Calculated properties

| Compound | Case | Method | Remark | Result |
|---|---|---|---|---|
| (10-14) NiCl2 | ligand transfer Cl* + Hdmae → dmae* + HCl (dmae = 2-dimethylaminoethoxide), which hands dmae to a top Ni atom (originally bonded to 5 Cl), 1.44 nm² surface cell | ωB97M-V//r²SCAN+rVV10 | not checked against measurements; the product has a lower form | overall reaction energy, separated reactants to separated products -0.46 eV; desorption energy of the volatile product 0.33 eV |
| dissociation step *AlH(CH3) → *AlH + *CH3 on the (110) facet of RuAl terminated by both Al and Ru | - | r²SCAN+rVV10//rev-vdW-DF2 | this method puts whole depositions too far uphill; the slab's lower magnetic state isn't used | ΔEr (each adsorbed species calculated separately) 0.67 eV |
| SiHCl3* → SiHCl2* + Cl* step on IrSi(011) with Si termination, axes b < a < c, and 19.1 Ir per nm² preadsorbed | surface cell area 1.57 nm² | r²SCAN+rVV10//rev-vdW-DF2 | not checked against measurements; the surface itself rearranges; it may split as it lands; an adsorbed state may be short-lived | ΔEr (each adsorbed species calculated separately) -1.59 eV |
| reaction Hf(CH3O)(MeCp)2(CH3)* → Hf(CH3O)(MeCp)(CH3)* + (MeCp)* on Si-terminated HfSi(210) (axes b < c < a) | - | RPBE//rev-vdW-DF2 | this method puts whole depositions too far uphill | ΔEr (each adsorbed species calculated separately) -1.05 eV |